According to scalar-relativistic CCSD(T), an isolated neutral Ca–Hg atom pair (lowest electronic state found, relative to the separate atoms) (remark: not checked against measurements) has an interaction energy (1.1 Å apart) of 115.0 eV, an interaction energy (1.2 Å apart) of 77.79 eV, an interaction energy (1.3 Å apart) of 53.50 eV, an interaction energy (1.4 Å apart) of 37.45 eV, an interaction energy (1.5 Å apart) of 26.71 eV and an interaction energy (1.6 Å apart) of 19.45 eV.

According to scalar-relativistic LDA, an isolated neutral C–Kr atom pair (lowest electronic state found, relative to the separate atoms) (remark: not checked against measurements) has an interaction energy (1.5 Å apart) of 3.262 eV, an interaction energy (1.6 Å apart) of 1.777 eV, an interaction energy (1.8 Å apart) of 0.254 eV, an interaction energy (2 Å apart) of -0.326 eV, an interaction energy (2.2 Å apart) of -0.493 eV and an interaction energy (2.4 Å apart) of -0.478 eV.

At the scalar-relativistic MP2 level, an isolated neutral Br–Y atom pair (lowest electronic state found, relative to the separate atoms) (remark: not checked against measurements) shows an interaction energy (1.5 Å apart) of 24.27 eV, an interaction energy (1.6 Å apart) of 14.91 eV, an interaction energy (1.8 Å apart) of 3.790 eV, an interaction energy (2 Å apart) of -1.581 eV and an interaction energy (2.2 Å apart) of -3.984 eV.

At the scalar-relativistic Hartree-Fock level, an isolated pair of neutral Zn and Tc atoms (lowest electronic state found, relative to the separate atoms) (remark: not checked against measurements) shows an interaction energy (0.3 Å apart) of 8207.7 eV, an interaction energy (0.35 Å apart) of 5525.7 eV, an interaction energy (0.4 Å apart) of 3822.5 eV, an interaction energy (0.45 Å apart) of 2735.4 eV, an interaction energy (0.5 Å apart) of 2017.8 eV and an interaction energy (0.6 Å apart) of 1064.9 eV.

At the scalar-relativistic CCSD(T) level, an isolated pair of neutral He and W atoms (lowest electronic state found, relative to the separate atoms) (remark: not checked against measurements; lacks spin-orbit coupling, which matters here) shows an interaction energy (1.2 Å apart) of 8.217 eV, an interaction energy (1.3 Å apart) of 5.177 eV, an interaction energy (1.4 Å apart) of 3.317 eV, an interaction energy (1.5 Å apart) of 2.207 eV, an interaction energy (1.6 Å apart) of 1.563 eV and an interaction energy (1.8 Å apart) of 0.991 eV.

At the scalar-relativistic PBE0 level, an isolated neutral K–Tl atom pair (lowest electronic state found, relative to the separate atoms) (remark: not checked against measurements; lacks spin-orbit coupling, which matters here) shows an interaction energy (1.6 Å apart) of 19.59 eV, an interaction energy (1.8 Å apart) of 9.989 eV, an interaction energy (2 Å apart) of 5.106 eV, an interaction energy (2.2 Å apart) of 2.546 eV, an interaction energy (2.4 Å apart) of 1.203 eV and an interaction energy (2.6 Å apart) of 0.526 eV.

At the scalar-relativistic PBE0 level, an isolated neutral N–Cu atom pair (lowest electronic state found, relative to the separate atoms) (remark: not checked against measurements) shows an interaction energy (0.9 Å apart) of 40.24 eV, an interaction energy (1 Å apart) of 23.64 eV, an interaction energy (1.1 Å apart) of 13.15 eV, an interaction energy (1.2 Å apart) of 6.625 eV, an interaction energy (1.3 Å apart) of 2.654 eV and an interaction energy (1.4 Å apart) of 0.326 eV.

According to scalar-relativistic LDA, an isolated pair of neutral Be and Ge atoms (lowest electronic state found, relative to the separate atoms) (remark: not checked against measurements) has an interaction energy (0.8 Å apart) of 60.02 eV, an interaction energy (0.9 Å apart) of 38.77 eV, an interaction energy (1 Å apart) of 25.80 eV, an interaction energy (1.1 Å apart) of 17.43 eV, an interaction energy (1.2 Å apart) of 11.80 eV and an interaction energy (1.3 Å apart) of 7.541 eV.

At the scalar-relativistic LDA level, an isolated neutral In–Cs atom pair (lowest electronic state found, relative to the separate atoms) (remark: not checked against measurements) shows an interaction energy (2.4 Å apart) of 1.334 eV, an interaction energy (2.6 Å apart) of 0.247 eV, an interaction energy (2.8 Å apart) of -0.293 eV and an interaction energy (3 Å apart) of -0.522 eV.

At the scalar-relativistic Hartree-Fock level, an isolated pair of neutral Al and V atoms (lowest electronic state found, relative to the separate atoms) (remark: not checked against measurements) shows an interaction energy (1 Å apart) of 70.32 eV, an interaction energy (1.1 Å apart) of 46.25 eV, an interaction energy (1.2 Å apart) of 31.26 eV, an interaction energy (1.3 Å apart) of 21.47 eV, an interaction energy (1.4 Å apart) of 15.00 eV and an interaction energy (1.5 Å apart) of 10.65 eV.

At the scalar-relativistic MP2 level, an isolated pair of neutral Ar and Y atoms (lowest electronic state found, relative to the separate atoms) (remark: not checked against measurements) shows an interaction energy (0.35 Å apart) of 3518.3 eV, an interaction energy (0.4 Å apart) of 2517.6 eV, an interaction energy (0.45 Å apart) of 1788.6 eV, an interaction energy (0.5 Å apart) of 1305.0 eV, an interaction energy (0.6 Å apart) of 756.8 eV and an interaction energy (0.7 Å apart) of 477.5 eV.

According to scalar-relativistic MP2, an isolated neutral H–Mg atom pair (lowest electronic state found, relative to the separate atoms) (remark: not checked against measurements) has an interaction energy (0.6 Å apart) of 29.27 eV, an interaction energy (0.7 Å apart) of 19.83 eV, an interaction energy (0.8 Å apart) of 13.15 eV, an interaction energy (0.9 Å apart) of 8.368 eV, an interaction energy (1 Å apart) of 4.992 eV and an interaction energy (1.1 Å apart) of 2.654 eV.

According to scalar-relativistic Hartree-Fock, an isolated neutral Cr–Lu atom pair (lowest electronic state found, relative to the separate atoms) (remark: not checked against measurements) has an interaction energy (2.2 Å apart) of 2.039 eV and an interaction energy (2.4 Å apart) of 0.963 eV.

At the scalar-relativistic r2SCAN level, an isolated neutral F–La atom pair (lowest electronic state found, relative to the separate atoms) (remark: not checked against measurements) shows an interaction energy (0.2 Å apart) of 9012.3 eV, an interaction energy (0.25 Å apart) of 5535.0 eV, an interaction energy (0.3 Å apart) of 3660.4 eV, an interaction energy (0.4 Å apart) of 1798.4 eV, an interaction energy (0.45 Å apart) of 1292.7 eV and an interaction energy (0.5 Å apart) of 948.7 eV.

At the scalar-relativistic Hartree-Fock level, an isolated neutral Rb–W atom pair (lowest electronic state found, relative to the separate atoms) (remark: not checked against measurements) shows an interaction energy (0.35 Å apart) of 9300.7 eV, an interaction energy (0.4 Å apart) of 6380.7 eV, an interaction energy (0.45 Å apart) of 4505.3 eV, an interaction energy (0.5 Å apart) of 3217.1 eV, an interaction energy (0.6 Å apart) of 1685.7 eV and an interaction energy (0.7 Å apart) of 957.1 eV.

At the scalar-relativistic Hartree-Fock level, an isolated neutral Se–Cd atom pair (lowest electronic state found, relative to the separate atoms) (remark: not checked against measurements) shows an interaction energy (1.3 Å apart) of 48.15 eV, an interaction energy (1.4 Å apart) of 31.67 eV, an interaction energy (1.5 Å apart) of 20.90 eV, an interaction energy (1.6 Å apart) of 13.73 eV, an interaction energy (1.8 Å apart) of 5.675 eV and an interaction energy (2 Å apart) of 2.144 eV.